At the DFT-LDA level, Zn3CdAs4O14 (P1) (remark: doubtful: it includes the strain energy of another functional's geometry) shows an enthalpy of mixing ΔH_mix from the P-1 end members Zn2As2O7 and Cd2As2O7 of -1.930 meV/atom.